Computed values

Crystal	Space group	System	Functional	Result
Ca$_3$AlN$_3$	P6$_3$/m, hexagonal	-	r2SCAN	bulk modulus 85 GPa
TiAuAl	P6$_3$/mmc, hexagonal	double counting: fixed, kelvin: 600	r2SCAN+DMFT at 600 K with a fixed double counting, paramagnetic	paramagnet's gap by DMFT 0.0 eV; mass enhancement by DMFT 1.36; electronic heat capacity coefficient γ by DMFT, per formula unit 11.9 mJ/(mol K²); paramagnet's largest lasting local moment along one axis by DMFT 0.40 μB; largest instantaneous local moment along one axis by DMFT 1.67 μB
RhPd	R$\bar{3}$m, rhombohedral	-	r2SCAN	net moment 0.00 μB per atom
Ni$_{13}$ZnGe$_8$	P3$_1$21, trigonal	-	r2SCAN	calculated band gap 0.00 eV